[PET-MAD (a learned potential)] Si(III)-Si(III)-O migration pathway for silicon at the SiO2/Si(001) interface (model B, entry 2, Si-Si = 2.26 Å, Si-O-Si = 125°): formation energy referenced to the atom in crystalline Si = 4.08 eV, activation energy for migration = 0.351 eV